First-principles data

PBEsol on rescaled r²SCAN geometries gives a free-standing 0.71 nm thick (0001) film of WC [P-6m2] (5 atomic layers, both faces W-terminated, 300 K, current along [11-20]) (remark: not checked against measurements) a width-normalized ballistic conductance at ΔE_F = -0.2 eV of 6.03 G₀/nm, a width-normalized ballistic conductance at ΔE_F = -0.1 eV of 5.99 G₀/nm, a width-normalized ballistic conductance at ΔE_F = +0.1 eV of 5.70 G₀/nm and a width-normalized ballistic conductance at ΔE_F = +0.2 eV of 5.50 G₀/nm.
transition-state theory on r²SCAN+rVV10 predicts that the reaction SiMe3(NMe2) → SiMe3* + NMe2* (SiMe3(NMe2) = (dimethylamino)trimethylsilane) on hydroxylated wz-ZnO(0001) slab with a bridging OH surface density of 5.6 nm⁻² (1.08 nm² surface unit cell, gas-phase pressure of 10 Pa) (remark: this method missed its lab check on sticking probabilities; includes a rearrangement of the surface; the polar slab has an unscreened field; the saddle may be that of another motion) has an activation energy for reaction out of the adsorbed state from the Arrhenius equation at 250 °C of 0.58 eV, a log10 of the frequency factor for reaction of the adsorbed molecule in s⁻¹ at 250 °C of 11.6, a log10 of the rate constant from the adsorbed state in s⁻¹ at 250 °C of 6.1 and a log10 of the site-normalised forward rate (s⁻¹) at 250 °C, reverse step neglected of 0.0.
rev-vdW-DF2 predicts that the reaction Ti(N(CH3)2)2(CH3)Cl* → Ti(N(CH3)2)2Cl* + CH3* on Al-terminated Al3Ti(110) has a stretched Ti-C bond length in the TS geometry (bond breaking) of 3.38 Å, a TS imaginary mode frequency with a frozen slab (absolute value) of 47 1/cm, a net charge on the adsorbate at the saddle point (Bader partitioning) of -1.62 e and a zero-point vibrational energy correction to the forward reaction barrier of -0.03 eV.
B2GP-PLYP-D3(BJ)//ωB97X-D3(BJ) predicts that the reaction RhFCl2(g) + e⁻ → RhCl2⁻(g) + F(g) (remark: not checked against measurements) has a reaction threshold energy from thermochemistry at 0 K of -0.54 eV.
rev-vdW-DF2 predicts that the reaction CH2C(O)CHC(CH2)O* → CH2C(O)CHC(CH)O* + H* on Ru(10-11) has a stretched C-H bond length in the TS geometry (bond breaking) of 1.60 Å, a TS imaginary mode frequency with a frozen slab (absolute value) of 891 1/cm, a net charge on the adsorbate at the saddle point (Bader partitioning) of -1.40 e and a zero-point vibrational energy correction to the forward reaction barrier of -0.18 eV.
DD-PBE0 gives an O vacancy in amorphous InGaZnO4 of low density (5.53 g/cm³) (168-atom sample no. 4, Fermi level at the conduction band minimum, against ½O2) (remark: a learned potential made the glass; not checked against measurements; the highest saddle's energy is only estimated; corrected for the glass's own relaxation) a formation energy of the most stable site plus percolation barrier for migration, charge +2 of 4.84 eV.
r²SCAN ΔSCF predicts that an O atom (neighbours In at 2.08 Å (which has 5 O), In at 2.08 Å (6 O), In at 2.11 Å (5 O); 2.6 Å from the defect) at interstitial H (charge -1; as H on metal; nearest metals In at 1.9 Å, In at 2.0 Å, Ga at 2.6 Å, Ga at 3.1 Å and In at 3.1 Å) in In-Ga-Zn oxide (amorphous, 2:2:1 metal atomic ratio) (remark: not checked against measurements; a learned potential made the glass; usually not the lowest form at this charge; without the cell's charged background, about 0.2 eV higher per unit of positive charge) has an O 1s chemical shift in binding energy, referenced to the average of all O sites in the defect-free film of -0.59 eV.
HSE06 on r²SCAN+rVV10 geometries gives Hf in place of Zr at the 180° domain wall on (100) in polar orthorhombic (Pca21) Hf0.5Zr0.5O2 (with the tetragonal pattern reversed and the polar layers in register, cations ordered in planes that alternate along c, charge 0, defect at (0.5, 0, 0.5) of the non-polar parent's cell, one defect per 51 Å² of wall, wall moving with oxygen crossing the cation plane) (remark: not checked against measurements) an energy barrier for the domain wall to step through the defect in the easier direction of 0.093 eV, an E_b (wall step through the defect, harder direction) of 0.113 eV, an overall DW propagation barrier across the defect site (easier direction) of 0.123 eV, an overall activation energy for the domain wall to cross the defect, harder direction of 0.128 eV and an E_b of the pristine domain wall (same wall area) of 0.106 eV.
GGA-PBEsol gives w-AlN:B with B at 4.17% of cation sites ((0001) growth plane, +3% biaxial strain, one quasi-random Al46B2N48 simulation cell, free of domain walls) (remark: not checked against measurements) a C11 of 332 GPa, a C12 of 98 GPa, a C13 of 107 GPa, a C33 of 272 GPa and a C44 of 123 GPa.
rev-vdW-DF2 gives (CH3)3CNH2/Rh(111) (remark: this method missed its lab check) an adsorption energy, with more negative values meaning stronger binding of -1.44 eV and an energy of formation from CH4(g), NH3(g) and H2(g) of 1.16 eV.
GGA-PBEsol predicts that Cu_6 on TiN(111) whose next N layer is fully replaced by O (unreacted with the surface) (remark: the same calculation in r2SCAN+rVV10 missed its lab check; an idealized termination; the flat form isn't level) has an energy of the heaped or upright form less the flat-lying form of -1.09 eV.
transition-state theory on ωB97M-V//PBE0-D3(BJ) predicts that the gas-phase reaction Ge(NMe2)4 + H2O → Ge(NMe2)3(OH) + HNMe2 (remark: not checked against measurements; the barrier from the reactants' complex may be much higher) has a log10 of the pseudo-first-order rate constant in s⁻¹ at 100 Pa of co-reactant and 200 °C of -5.6, a log10 of the pseudo-first-order rate constant in s⁻¹ at 100 Pa of co-reactant and 300 °C of -4.1 and a log10 of the pseudo-first-order rate constant in s⁻¹ at 100 Pa of co-reactant and 400 °C of -3.1.
r²SCAN gives an ordered alloy with Ga on 1 of 4 Al sites in AlN [P63mc] (wurtzite structure, neutral Al3GaN4 cell of symmetry P3m1, Ga fills whole (0001) planes, in tension along [0001], other stresses relaxed) (remark: on a k-mesh that may miss the band edges) a theoretical HOMO–LUMO gap under 0% tensile strain (zero if the dopant introduces carriers) of 3.91 eV, a theoretical HOMO–LUMO gap under 1% tensile strain (zero if the dopant introduces carriers) of 3.80 eV, a theoretical HOMO–LUMO gap under 2.5% tensile strain (zero if the dopant introduces carriers) of 3.63 eV, a theoretical HOMO–LUMO gap under 5% tensile strain (zero if the dopant introduces carriers) of 3.31 eV, a theoretical HOMO–LUMO gap under 7.5% tensile strain (zero if the dopant introduces carriers) of 2.99 eV and a theoretical HOMO–LUMO gap under 10% tensile strain (zero if the dopant introduces carriers) of 2.63 eV.
rev-vdW-DF2 gives a 3-atom Ni cluster on bare GaAs(110) (lowest form found, including any reaction with the surface) (remark: the same calculation in r2SCAN+rVV10 missed its lab check; an atom lies within the surface; it reacts with the surface, and a lower structure may well be missing) an energy per atom to break the cluster up completely into isolated adatoms on the surface of 0.31 eV and an energy per atom relative to the bulk metal of 0.66 eV.
ωB97X-D3(BJ) predicts that the gas-phase reaction CH3CH2OH + cyclo[NHSiH2NHSiH2] → CH3CH2OSiH2NHSiH2NH2 (second reactant: a molecular model of a silazane ring of two Si; surface modeled: silicon nitride) (remark: a structure keeps a stray imaginary mode) has a reaction entropy change ΔS at 298 K and a pressure of 1 bar of -142.5 J/(mol K) and a zero-point energy difference (products minus reactants) of 6.9 kJ/mol.
r²SCAN predicts that antipolar orthorhombic (Pbca) ZrO2 with Ca on 6.25% of the cation sites and compensating vacancies on 3.12% of the O sites (stress-free, one quasi-random Zr30Ca2O62 cell) (remark: not checked against measurements) has a theoretical E_g (counting any defect levels) of 4.04 eV.
r²SCAN+rVV10 gives nitrogen-for-selenium substitution paired with a neighbouring selenium vacancy within the same selenium sublayer of free-standing 1L 2H-MoSe2 (remark: not checked against measurements) a binding energy E_b (neutral defects, isolated defects minus complex) of 0.10 eV.
r²SCAN+rVV10 predicts that layered hexagonal Al0.75Sc0.25N alloyed with La (12.5% of the cation sublattice), flat layers imposed (zero pressure, one Al30Sc12La6N48 SQS) has an effective coordination number of nitrogen of 4.0 and an average length of bonds to N of 2.023 Å.
B3LYP-D4/C-PCM predicts that the second transition state in the aqueous oxidation of the Si-Si bond of Si(SiH3)2(OH)-SiH3 (a cluster model of silicon) by H2O2 with F⁻ (3 further explicit waters, etchant at 1 mol/L, its parts already together, multistep oxidation; at this point: Si-O forms, Si-Si breaks, O-O breaks and H transfer) has an interatomic distance r(Si-Si) for the bond to the departing group of 2.412 Å, an absolute value of the imaginary frequency of 367 1/cm, an incipient Si–O bond length of 2.592 Å and an angle between the incoming and leaving groups at the reaction center of 42 degrees.
r²SCAN+rVV10 predicts that CO adsorbed on bare θ-TaN(0001), ending in Ta (coverage 1.12 per nm², intact) (remark: a lower site may have been missed; the surface is metastable, as it has a lower form) has a net charge of the adsorbed species by Bader partitioning of -1.70 e and an adsorption-induced work function change of -0.15 eV.
transition-state theory on HSE06-D3(BJ)//r²SCAN+rVV10 predicts that the reaction O-H* + MoCl5 → O-MoCl4* + HCl at a full inhibitor layer of bis(dimethylamino)dimethylsilane (bound by SiMe2(NMe2)2 + H* → SiC4H12N* + C2H7N; 0.7 per nm²) on methylated a-SiO2 (SiOCH model) with 2.8 Si-CH3 and 1.4 OH per nm² (1.45 nm² surface unit cell, gas-phase pressure of 10 Pa) (remark: not checked against measurements; one patch of a glass that a learned potential made; the slab may have a lower form; with estimated vibrations) has an activation energy from the local Arrhenius slope for gaseous product desorption at 400 °C of 0.12 eV and a base-10 logarithm of the product desorption rate constant in s⁻¹ at 400 °C of 12.9.
rev-vdW-DF2 predicts that CH2CHC adsorbed on Co/Si-terminated CoSi(100) precovered with 9.4 SiCl per nm² (1.17 nm² cell) (remark: the layer rearranges into a higher form than its reference, and a lower one may exist) has a net charge of the adsorbed species by Bader analysis of -1.52 e, a work function change upon adsorption, ΔΦ of -0.11 eV and an ω_max of the adsorbate (harmonic) of 3174 1/cm.
r²SCAN+rVV10 predicts that the reaction SiH4(g) → SiH3* + H* (dissociative adsorption) at the two atoms of one dimer (bare Si and bare Si) on clean Si(001)-(2×1) with one As substituted at the closest like top-layer site that is not bonded to the reaction site (cell cross-section 2.36 nm² parallel to the surface) has a zero-point correction to E_a from the adsorbed state of -0.01 eV, a ZPE correction to the transition state energy, referenced to the separated reactants of 0.02 eV, a zero-point vibrational energy (ZPVE) correction to the adsorption energy of the reactant before it reacts of 0.04 eV and a ZPE(product) − ZPE(separated reactants) of 0.06 eV.
HSE06 on r²SCAN geometries gives an O atom (bonded to 3 In and 1 Zn; 3.20 Å from the defect) at an O vacancy holding one H (charge +1; as H on metal; the missing O was bonded to 4 In; nearest metals In at 2.0 Å, In at 2.2 Å, In at 2.8 Å, In at 3.0 Å and In at 3.6 Å) in amorphous In-Zn oxide (In:Zn = 5:1) (remark: such values missed their lab check; a learned potential made the glass; the sign means little, as η is near 1) an electric quadrupole coupling constant C_Q of the O-17 nucleus of -2.88 MHz.
PBE0-D3(BJ)//ωB97X-D3(BJ) gives gaseous SiHBrI2 (name: bromodiiodosilane) (remark: not checked against measurements) an IE_ad (rearranged cation structure) of 9.18 eV, a vertical electron affinity of 0.26 eV, an adiabatic electron affinity of 1.47 eV and an E(neutral) − E(anion) at the anion's equilibrium geometry of 2.68 eV.
CCSD(T)//PBE0-D3(BJ) gives the gas-phase reaction In(triaz) → In + triaz (triaz: 1,3-diisopropyltriazenido) (remark: not checked against measurements; spin-orbit coupling is treated only roughly; the program warned about an electronic state) a bond strength as the dissociation enthalpy at T = 298 K of 332.6 kJ/mol.
HSE06 band edges on the r²SCAN+rVV10 line-up gives a shorted Hf0.5Zr0.5O2 FeCAP (Pca21 phase, (001) orientation) with RhAl(110) on both sides (8 cation layers thick, ordered alloy, CsCl-type RhAl strained to match the film, abrupt interfaces, single domain, polarization relative to cubic fluorite) (remark: this method missed its lab check) a Φ_n (P pointing away from the interface) of 2.04 eV, an electron Schottky barrier height with polarization pointing toward the interface of 2.46 eV, a hole Schottky barrier height with polarization pointing away from the interface of 3.74 eV and a Schottky barrier for holes Φ_Bp (P toward the contact) of 3.32 eV.
r²SCAN predicts that a freestanding 0.46-nm-diameter nanowire oriented along the [2-1-10] direction of vanadium disilicide (VSi2) [P6_222] (6 atoms/cell, cell formula V2Si4) (remark: magnetic here, unlike the bulk, perhaps spuriously) has a mean relative bond-length change Δd/d_0 on relaxing the ideal bulk-truncated structure of -0.6 % and a maximum internuclear distance across the wire of 3.1 Å.
ωB97M-V//ωB97X-D3(BJ) gives the gas-phase ion-pair formation e⁻ + InMe3(NH3) → InMe3⁻ + NH3⁺ + e⁻ (remark: not checked against measurements) a reaction threshold energy from thermochemistry at 0 K of 10.54 eV.
B2GP-PLYP-D3(BJ)//ωB97X-D3(BJ) gives the gas-phase dissociation InMeCl2 → InMeCl + Cl (remark: not checked against measurements) a bond dissociation energy (BDE) at 0 K of 3.88 eV.
r²SCAN+rVV10 gives the reaction O-H* + Hf(NMe2)4 → O-Hf(NMe2)3* + HNMe2 (Hf(NMe2)4 = tetrakis(dimethylamido)hafnium) at a full inhibitor layer of acetic acid (bound by AcOH + OH* → C2H3O2* + H2O; 4.5 per nm²), less one molecule per cell, on hydroxylated monoclinic ZrO2(-111), with 4.5 bridging OH per nm² (1.33 nm² cell) (remark: not checked against measurements; from a constrained structure, not a true saddle) a transition-state energy referenced to the reactants at infinite separation of -1.12 eV and a change in transition-state energy on inhibition, inhibited minus uninhibited, most favourable site on each surface of 1.35 eV.
r²SCAN+rVV10//rev-vdW-DF2 predicts that MoHOCl2* + H* -> MoOCl2* + H2* on Mo (110) (remark: this method puts whole depositions too far uphill; a pose with a barely broken bond is lower) has a reaction energy at infinite separation of the adsorbed species of 1.03 eV.